Calculated properties

* Pca2_1 ZrO2 (010) slab in vacuum (6 cation layers), polar axis c, 2×1 cell, bare, 1 Ge for Zr per 54 Å² cell, dopants in the middle layers: r²SCAN+rVV10 (remark: not checked against measurements) average effective coordination number (ECN) of germanium atoms 4.9, mean Ge bond distance 1.851 Å, mean QTAIM charge of Ge 2.47 e, average change in host bond vectors far from the dopant sites 0.15 Å